{"formula": "YPbRbCl6", "sg": "P-31c, #163", "xc": "r2SCAN with spin–orbit coupling", "r2SCAN gap with the coupling [eV]": 4.17}
{"formula": "HfSiTe4", "sg": "Cmc2_1, #36", "xc": "r2SCAN with spin–orbit coupling", "r2SCAN gap with the coupling [eV]": 0.47}